At the DFT (LDA) level, TiBrI₂ in Ama2 shows a theoretical Eg of 0.00 eV. At the hybrid DFT (HSE06) level, Zr2CrWTa4C8 in P-1 (+3% biaxial strain in the (001) plane, other dimensions held) shows a theoretical Eg of 0.00 eV. At the evGW@r²SCAN level, C₆H₂B₂Cl₂Se₄ in P1̄ (2 GPa) shows a theoretical Eg of 4.96 eV. According to SG4, Ag₂ZnSnS₃Te in Cm has a theoretical Eg of 0.00 eV.